Calculated properties

clean Co(0001), ordered monolayer of the carboxylic acid C8H8O2 (R-COOH → RCOO* + ½ H2, R = benzyl), 2-molecule cell, 3.81 molecules/nm² by optB88-vdW on rev-vdW-DF2 geometries (remark: not checked against measurements; uncertain by about 0.2 μB) → adsorption-induced change in the spin magnetic moment of the ferromagnetic slab -0.1 μB per molecule